{"formula": "Ga7Bi2", "sg": "P-31m", "xc": "DFT-r2SCAN", "DOS within ~0.2 eV of E_F [states/eV per atom]": 0.444}